1. α-cristobalite SiO2(101) with 4.9 single silanols per nm², band of the twist of CH2 bonded to C and N (one mode per cell) at the reacting site before the step O-Hf(NEtMe)(OH)2* + H2O → O-Hf(OH)3* + HNEtMe (earlier: Hf(NEtMe)4 binds at O-H and loses NEtMe as HNEtMe, then H2O replaces the grafted group's NEtMe with OH, releasing HNEtMe (twice)), 1.6 nm² cell: rev-vdW-DF2 (remark: not checked against measurements) absolute IR intensity A per cell (E-field perpendicular to the surface) 2.7 km/mol
2. H-covered Si(001)-2×1, band of the twist of SiH2 bonded to two Si (2 modes per cell) at the reacting site before the step H* + H* → H2(g) (with one atom from each of two neighbouring top atoms that aren't dimerised (SiH-H and SiH-H); each site atom also has an outer H), 2.4 nm² cell: r²SCAN+rVV10 (remark: not checked against measurements) absolute IR intensity A per cell (E-field perpendicular to the surface) 0.0 km/mol
3. InGaZnO4 (amorphous, surface OH: 6.9 nm⁻²), band of the bend of OH bonded to Ga and In (the higher in wavenumber of 2 such; one mode per cell) at the reacting site after the step O-H* + O-MoO2Cl* → (O)2MoO2* + HCl (earlier: MoO2Cl2 binds at O-H and loses Cl as HCl), 1.2 nm² surface cell: DFT (PBEsol) (remark: not checked against measurements; one small patch, and a learned potential made the glass; the product may have lower forms) absolute IR intensity A per cell (E-field perpendicular to the surface) 1.3 km/mol
4. β-Si3N4(0001) with surface densities of 6.0 nm⁻² for OH and 6.0 nm⁻² for NH, band of the antisymmetric C-H stretch of CH3 bonded to N (the higher in wavenumber of 2 such; 3 modes per cell) at the reacting site after the step O-H* + Hf(NMe2)4 → O-Hf(NMe2)3* + HNMe2, 1.5 nm² surface cell: DFT (PBEsol) (remark: not checked against measurements; the product may have lower forms; rough, from few k-points) IR band intensity per simulation cell (sum over both field directions parallel to the surface) 47 km/mol